First-principles data

compound, space group, functional, V/N [Å³/atom]
cubic Cu3Si4O12, "Im-3, no. 204", DFT (PBEsol), 8.4